Calculated properties

orthorhombic BaSbAs [Amm2], at 1.5 GPa by PBEsol (remark: doubtful) -> mean density of states in a window of roughly ±0.2 eV centred on EF 0.296 states/eV per atom
orthorhombic ordered Ta1.5Nb0.5W3Co [Immm] by r2SCAN -> lowest q = 0 optical phonon frequency ν_opt (minus sign if imaginary) 117.5 cm^-1
rhombohedral ordered Ga0.25Al0.75Sb0.25As0.75 [R3m], -2.4% uniaxial deformation along [1-100] by GFN1-xTB (tight binding) -> strain energy 1.120 meV/atom, uniaxial stress (tension positive) -1.300 GPa
tetragonal ordered HgS0.2Se0.8 [I-4] by r2SCAN -> cell volume per atom 29 Å³/atom
hexagonal InAuTi4C2 [P-6m2] by HISS -> calculated electronic band gap 0.0 eV
orthorhombic Mo2TiTa [Cmmm], in the unit cell of TaWMo2 by HISS -> calculated electronic band gap 0.0 eV
monoclinic Ta5Ge [P2/m] by HSE12s -> cell volume per atom 17 Å³/atom
hexagonal Ti5HfN6 [P-6m2] by r²SCAN-L -> mean density of states in a window of roughly ±0.4 eV centred on EF 0.385 states/eV per atom
rhombohedral CuScS2 [R-3m] by HISS -> lowest q = 0 optical phonon frequency ν_opt (minus sign if imaginary) 82.19 cm^-1
chalcopyrite silver selenogallate, +2.4% [110] uniaxial strain, lateral dimensions fixed by TASK -> calculated electronic band gap 1.5 eV; vs measured: unstrained AgGaSe2 (chalcopyrite, I-42d): band gap = 1.8 eV (298 K, direct)
TlAsF6 [R-3m], on the lattice of TlSbF6 by GW (G₀W₀@PBEsol) -> calculated smallest valence-to-conduction band gap at the same k-point 9.221 eV
orthorhombic PdY [Cmcm], +1.2% uniaxial deformation along [010] by PBEsol -> mean density of states in a window of roughly ±0.2 eV centred on EF 0.677 states/eV per atom, mean Fermi speed 4.789 10⁵ m/s, strain energy 0.996 meV/atom, uniaxial stress (tension positive) 1.052 GPa
trigonal ordered Sn0.0625Ge0.75Si0.1875 [P3m1], (0001) in-plane biaxial strain of +3%, no out-of-plane cell relaxation by HISS -> calculated smallest valence-to-conduction band gap at the same k-point 0.288 eV, strain energy 26.11 meV/atom, avg. in-plane stress (+ = tension) 5.839 GPa
triclinic ordered Si0.75Ge0.25S2 [P1] by rVV10 -> conduction-band effective mass 0.91 m_e
ZrAuCl6 [P-1] by HSE06+D3(BJ) -> lowest q = 0 optical phonon frequency ν_opt (minus sign if imaginary) 56.38 cm^-1
tetragonal SnYSb2 [P4/mmm] by r2SCAN (remark: doubtful: the cell and its end members may not have kept one structure) -> energy of mixing ΔE_mix (reference states: SnSb and YSb, both in space group Fm-3m) 112.3 meV/atom
orthorhombic NiPd4 [Immm], in the unit cell of Rh4Ni by PBEsol -> mean density of states in a window of roughly ±0.2 eV centred on EF 1.641 states/eV per atom, spin polarization near the Fermi level -45.82 %, largest local spin magnetic moment μ_spin 0.886 Bohr magnetons
orthorhombic CoMn [Pmma], at 4 GPa by SOGGA -> mean density of states in a window of roughly ±0.2 eV centred on EF 0.952 states/eV per atom, mean Fermi speed 2.838 10⁵ m/s
Mo2PtB2 [Immm] by PBEsol -> electron-phonon resistivity at 300 K 29 micro-ohm cm
Sc2AsO [R-3m] by LDA -> cell volume per atom 15 Å³/atom
hexagonal Cu5Mg [P-62m] by SevenNet-l3i5 (machine-learned potential) -> elastic modulus C44 40.16 GPa, ν (Hill average) 0.365, polycrystalline longitudinal sound velocity 4.600 km/s, polycrystalline transverse sound velocity 2.122 km/s, θD from the mean sound velocity 304.5 K
monoclinic yttrium orthoniobate [C2/m] by LDA (remark: doubtful) -> hole effective mass (harmonic mean over directions) 7.180 m_e
Au3Al [Imm2] by PET-OMat-S (machine-learned potential) (remark: doubtful: it relaxed to a cell whose proportions differ from the given one's by over 8%; without LO-TO splitting) -> highest Γ-point phonon frequency 266 cm^-1
tetragonal InAg2BS4 [I-4], biaxially strained by +2% in the (001) plane by r2SCAN -> lowest q = 0 optical phonon frequency ν_opt (minus sign if imaginary) 26.96 cm^-1, mean clamped-ion dielectric constant 6.786, orientationally averaged refractive index in the long-wavelength limit 2.605